AgAl (P-6m2, #187), +0.8% (0001) biaxial strain by DFT (LDA) -> strain normal to the (0001) plane -0.808 %